1. Cr3Si-type Nb$_3$Si, (310) surface: PBEsol work function Φ 4.07 eV
2. Ni5Pd7 (space group C2/m), (40-3) surface: r2SCAN work function Φ 4.68 eV
3. SbSe$_2$ (space group No. 12): an optimally tuned hybrid (PBE-based) SR exact-exchange weight from optimal tuning 23.1 %, second central moment of the Wannier function used in the tuning procedure 3.77 Å²
4. CuAlSnSe$_4$ (space group No. 82): r2SCAN formation energy -0.61 eV per atom
5. SmScO$_3$ (space group No. 62): the study of doping limits (r2SCAN, against HSE06's band edges) n-type doping limit below the CBM 0.633 eV, p-type dopability limit above the valence band edge 0.69 eV
6. MgZn3S4 (space group P-43m): r2SCAN mean atomic volume 20.3 Å³ per atom
7. RhRu$_{11}$O$_{48}$ (space group No. 5): r2SCAN+rVV10 shear modulus 12 GPa, modulus of elasticity in tension 28 GPa
8. Ti$_3$GeO$_8$ (space group No. 21): r2SCAN, without spin-orbit coupling, over all directions electron effective mass m* 1.05 m0